Calculated properties

Ca0.875Sr0.125SiO3 (space group P-1), random alloy / r2SCAN / formation energy: -3.26 eV per atom
GdH3 (0001) surface (space group P63/mmc), top layer H, then GdH / r2SCAN / tensile surface stress averaged over directions: 1.3 N/m
Ba3Ca2Si2N6 (space group C2/c), Li on Ca's site / r2SCAN with HSE06 band edges (remark: further charges may be stable) / transition level above valence band (0/-1): 0.42 eV / transition level below conduction band (0/-1): 2.22 eV
MgHf3N4 (210) surface (space group Pm-3m), top layer MgHfN2, then Hf2N2 / r2SCAN / work function: 2.52 eV
Ba3SrS4 (space group P4/mmm), (110) surface, ending in Ba3SrS4 over Ba3SrS4 / r2SCAN+rVV10 / filled surface states above valence top: 0.19 eV / tensile surface stress averaged over directions: 0.8 N/m
Bi2W2O9 (010) surface (space group Pbcn), top layer 2 O, then 4 O, from the bulk band edges / r2SCAN / ionization energy: 7.53 eV
CaF2 (space group Fm-3m), (331) surface, ending in F over Ca, from the bulk band edges / r2SCAN / electron affinity: -0.09 eV
BaNbF7 (010) surface (space group P21/m), top layer F, then F and BaNbF3, from the bulk band edges / HSE06 / electron affinity: 3.72 eV